Computed values

Within r²SCAN, Pd5Si (Cm) is found to have a reflectance at a wavelength of 450 nm of 51 %, a reflectance at a wavelength of 550 nm of 56 %, a reflectance at a wavelength of 633 nm of 61 % and a reflectance at a wavelength of 650 nm of 62 %.